Simulation summary

vapor-phase ligand metathesis of MoO2Br2 with AlH3 giving MoH(O)2Br and AlH2Br by ωB97X-D3(BJ) => distance between the Mo and Br atoms of the reacting bond in the first reactant 2.38 Å, Mayer bond order (MBO) of the reactive Mo–Br bond in the first reactant 1.03, Hirshfeld partial charge on the Mo atom of the first reactant 0.83 e, Al–H bond length (reacting bond, second reactant) 1.59 Å, MBO of the reacting Al–H bond in reactant 2 0.95, Hirshfeld (stockholder) charge of aluminum in the second reactant 0.49 e
MoO2Br2···Si(OSiH3)3 reactant complex on the gas-phase pathway to MoO2Br + SiBr(OSiH3)3, doublet; second reactant: a molecular model of an E′ centre, which is a threefold Si with an unpaired electron; surface modeled: silica by ωB97X-D3(BJ) => r_Mo–Br (bond cleaved in the reaction) 2.41 Å, MBO of the Mo–Br bond that breaks in the reaction 1.05, Si-Br internuclear distance for the bond formed in going from reactants to products 4.09 Å, Si-Br Mayer bond order (bond formed by the reaction) 0.00
the gas-phase reaction MoO2Br2 + Si(O)(OSiH3)2 → MoO2(OSiBr(OSiH3)2)Br, second reactant: a molecular model of a silanone, which is an Si=O; surface modeled: silica by ωB97X-D3(BJ) => Mo–Br distance in the product (broken bond) 3.61 Å, MBO of the broken Mo–Br bond in the product 0.08, new Mo–O bond length in the product 1.86 Å, Mayer bond order (MBO) of the newly formed Mo–O bond in the product 0.84, new Si–Br bond length in the product 2.21 Å, Mayer bond order (MBO) of the newly formed Si–Br bond in the product 1.10
[MoO2Br2···Si(NH2)(OSiH3)3]‡ transition state on the gas-phase pathway to MoO2(NH2)Br + SiBr(OSiH3)3, singlet path; second reactant: a molecular model of an amino group on oxide; surface modeled: silicon oxynitride by ωB97X-D3(BJ) (remark: another of the model's groups binds in the highest saddle, which may lie too low) => Mo-Br distance (breaking bond) 2.85 Å, bond order (Mayer) of the Mo–Br bond undergoing cleavage 0.46, Si-N distance (breaking bond) 1.88 Å, bond order (Mayer) of the Si–N bond undergoing cleavage 0.93, Mo-N distance (forming bond) 2.14 Å, Mayer bond order of the incipient Mo···N bond 0.65
gas-phase reaction MoO2Br2 + cyclo[OSiH2OSiH2OSiH2] → MoO2(OSiH2OSiH2OSiH2Br)Br, second reactant: a molecular model of a siloxane ring of three Si; surface modeled: silica by ωB97X-D3(BJ) => Mo–Br distance in the product (broken bond) 3.48 Å, MBO of the broken Mo–Br bond in the product 0.12, new Mo–O bond length in the product 1.85 Å, Mayer bond order (MBO) of the newly formed Mo–O bond in the product 0.88, new Si–Br bond length in the product 2.23 Å, Mayer bond order (MBO) of the newly formed Si–Br bond in the product 1.05
gaseous MoO2Br by PBE0-D3(BJ) => central Mo to ligand Br bond distance 2.402 Å, central Mo to ligand O bond distance 1.671 Å, IAO partial charge of the central Mo atom 1.38 e, Bader atomic charge at the Mo centre 2.10 e
intermediate species in the vapor-phase ligand exchange of MoO2Br2 with Al(CH3)2Cl producing MoO2BrCl and Al(CH3)2Br, singlet state, old and new bonds both present by ωB97X-D3(BJ) => r_Mo–Br (bond cleaved in the reaction) 2.60 Å, MBO of the Mo–Br bond that breaks in the reaction 0.68, r_Al–Cl (bond cleaved in the reaction) 2.28 Å, MBO of the Al–Cl bond that breaks in the reaction 0.60, Mo-Cl internuclear distance for the bond formed in going from reactants to products 2.54 Å, Mo-Cl Mayer bond order (bond formed by the reaction) 0.58
intermediate species in the vapor-phase ligand exchange of MoO2Br2 with BH3 producing MoH(O)2Br and BH2Br, singlet, whose only reacting bonds are the old Mo-Br and the new Mo-H, off the path by ωB97X-D3(BJ) => r_Mo–Br (bond cleaved in the reaction) 2.42 Å, MBO of the Mo–Br bond that breaks in the reaction 1.05, r_B–H (bond cleaved in the reaction) 2.83 Å, MBO of the B–H bond that breaks in the reaction 0.00, Mo-H internuclear distance for the bond formed in going from reactants to products 1.66 Å, Mo-H Mayer bond order (bond formed by the reaction) 0.91
gaseous MoOBr3 by PBE0-D3(BJ) => central Mo to ligand Br bond distance 2.392 Å, central Mo to ligand O bond distance 1.641 Å, IAO partial charge of the central Mo atom 1.23 e, Bader atomic charge at the Mo centre 1.99 e
pre-reaction adduct of MoO2Br2 with the OSiH2OSiH2 ring en route to MoO2(OSiH2OSiH2Br)Br in the gas phase, singlet; second reactant: a molecular model of a siloxane ring of two Si; surface modeled: silica by ωB97X-D3(BJ) => r_Mo–Br (bond cleaved in the reaction) 2.50 Å, MBO of the Mo–Br bond that breaks in the reaction 0.86, r_Si–O (bond cleaved in the reaction) 1.73 Å, MBO of the Si–O bond that breaks in the reaction 0.79, Mo-O internuclear distance for the bond formed in going from reactants to products 2.16 Å, Mo-O Mayer bond order (bond formed by the reaction) 0.28
MoO2Br2···C6H5OH reactant complex on the gas-phase pathway to MoO2(OC6H5)Br + HBr, singlet; second reactant: a molecular model of a phenolic hydroxyl; surface modeled: an oxidised carbon mask, or a resist by ωB97X-D3(BJ) => r_Mo–Br (bond cleaved in the reaction) 2.44 Å, MBO of the Mo–Br bond that breaks in the reaction 0.94, r_H–O (bond cleaved in the reaction) 0.97 Å, MBO of the H–O bond that breaks in the reaction 0.93, Mo-O internuclear distance for the bond formed in going from reactants to products 2.50 Å, Mo-O Mayer bond order (bond formed by the reaction) 0.16
the transition state of the gas-phase reaction MoO2Br2 + Si(OCH3)(OSiH3)3 → MoO2(CH3O)Br + SiBr(OSiH3)3, singlet path; second reactant: a molecular model of a methoxy group; surface modeled: silica by ωB97X-D3(BJ) => Mo-Br distance (breaking bond) 2.78 Å, bond order (Mayer) of the Mo–Br bond undergoing cleavage 0.45, Si-O distance (breaking bond) 2.06 Å, bond order (Mayer) of the Si–O bond undergoing cleavage 0.42, Mo-O distance (forming bond) 1.97 Å, Mayer bond order of the incipient Mo···O bond 0.61